Simulation summary

Formula; Space group; Method; Remark; Phonon-limited resistivity at 295 K (along a) [μΩ cm]; Phonon-limited resistivity at 295 K (along b) [μΩ cm]; Phonon-limited resistivity at 295 K (along c) [μΩ cm]; Phonon-limited resistivity at 295 K (averaged over directions) [μΩ cm]
Ta₃B₄; Immm; RPBE + Boltzmann transport; the same calculation in r2SCAN missed its lab check; 8.33; 10.9; 12.1; 10.2